{"compound": "orthorhombic TiTaAl₄", "space_group": "Amm2", "system": "zinc at the aluminum position (site 2 of 4), on 1 of 24 sublattice sites", "method": "PET-OMAD-S (machine-learned potential)", "ΔE_sub [eV]": 0.03}
{"compound": "calcite-type GaBO3", "space_group": "R-3c", "system": "Ge substituting for Ga, 1 in 8", "method": "LDA", "remark": "doubtful: it includes the strain energy of another functional's geometry", "ΔE_sub [eV]": 2.88}
{"compound": "tetragonal In₂SbAs", "space_group": "P-4m2", "system": "magnesium at the indium position, on 1 of 16 sublattice sites", "method": "r2SCAN+SOC", "remark": "doubtful: it includes the strain energy of another functional's geometry", "ΔE_sub [eV]": -0.09}
{"compound": "α-Si₃N₄", "system": "sulfur at the nitrogen position (site 3 of 4), on 1 of 16 sublattice sites", "method": "SCAN", "remark": "doubtful: it includes the strain energy of another functional's geometry", "ΔE_sub [eV]": 5.42}
{"compound": "BaTiO3", "space_group": "Cmm2", "system": "N substituting for O (6-fold site), under +2.4% of biaxial strain in the (110) plane, 1 in 18", "method": "r²SCAN", "remark": "doubtful: it includes the strain energy of another functional's geometry", "ΔE_sub [eV]": 4.94}
{"compound": "Ruddlesden–Popper Sr3Ti2O7", "space_group": "I4/mmm", "system": "La substituting for Sr (12-fold site), 1 in 6", "method": "GGA-PBE", "ΔE_sub [eV]": -0.59}
{"compound": "monoclinic SiGe", "space_group": "Cm", "system": "antimony at the germanium position (site 2 of 7), on 1 of 21 sublattice sites", "method": "LDA", "remark": "doubtful: it includes the strain energy of another functional's geometry", "ΔE_sub [eV]": 1.07}
{"compound": "monoclinic ZrAl₃", "space_group": "C2/m", "system": "tantalum at the zirconium position, on 1 of 8 sublattice sites", "method": "GGA-PBEsol", "ΔE_sub [eV]": 1.11}
{"compound": "tetragonal ZrCuSi₂", "space_group": "P4/nmm", "system": "aluminum at the silicon position (8-fold site), on 1 of 16 sublattice sites", "method": "MACE-MPA-0 (machine-learned potential)", "ΔE_sub [eV]": 0.58}
{"compound": "Mg4SnSiO8", "space_group": "F-43m", "system": "Ga substituting for Mg, 1 in 8", "method": "r²SCAN", "ΔE_sub [eV]": 4.28}
{"compound": "monoclinic Lu₂TaNbO₈", "space_group": "P2", "system": "nitrogen at the oxygen position (site 1 of 4), on 1 of 16 sublattice sites", "method": "r²SCAN", "ΔE_sub [eV]": 5.32}
{"compound": "tetragonal MoGeSi", "space_group": "I4mm", "system": "gallium at the germanium position, on 1 of 9 sublattice sites", "method": "GGA-PBEsol", "ΔE_sub [eV]": 0.04}
{"compound": "tetragonal BaAl₄", "space_group": "I4/mmm", "system": "silicon at the aluminum position (5-fold site), +1.5% biaxial strain in the (001) plane, 1/20 doping", "method": "rev-vdW-DF2", "remark": "doubtful: it includes the strain energy of another functional's geometry", "ΔE_sub [eV]": 0.14}
{"compound": "Cr3Si", "space_group": "Pm-3n", "system": "Ga substituting for Si, 1 in 8", "method": "PET-MAD-S 1.6 (machine-learned potential)", "ΔE_sub [eV]": 1.16}
{"compound": "GeSi4C4Sn", "space_group": "P3m1", "system": "N substituting for C (site 1 of 4), 1 in 12", "method": "r²SCAN", "remark": "doubtful: it includes the strain energy of another functional's geometry", "ΔE_sub [eV]": 0.40}
{"compound": "monoclinic W₂MoSi₆", "space_group": "C2/m", "system": "bismuth at the silicon position (next to 2 Mo, 5 Si and 3 W), on 1 of 30 sublattice sites", "method": "r2SCAN+rVV10", "remark": "doubtful: it includes the strain energy of another functional's geometry", "ΔE_sub [eV]": 4.31}